At the r2SCAN meta-GGA level, IrCaBO5 in C2/c shows a largest site-resolved magnetic moment of 0.51 Bohr magnetons, a magnetisation μ_0M of 0.00 T, an abs((N_↑ − N_↓)/(N_↑ + N_↓)) at E_F of 0.0 % and a ferromagnetic stabilization energy relative to the lowest competing magnetic order of -11 meV per magnetic atom.
At the DFT (PBE) level, NdMg7 in Pmmn shows a rigidity modulus of 18 GPa and a Young's modulus E of 47 GPa.
According to DFT-LDA, AlNiCe in P-62m (compare: mixture) has a V_0 (LDA) of 17.29 Å³/atom and an energy of formation ΔE_f (DFT-LDA) of -0.519 eV atom⁻¹.
According to HSE06 hybrid DFT, BaSrPt2O6 in P3m1 has a calculated E_g^dir of 3.78 eV.